DFT results

HSE06 run on B2 TiRu in Pm-3m, under +4.5% shear between [001] and [110] finished: average DOS within approximately ±0.2 eV of the Fermi level = 0.162 states/eV per atom, Fermi-surface average of v_F = 8.235 10⁵ m/s, strain energy E_s = 10.04 meV per atom, shear stress component = 5.085 GPa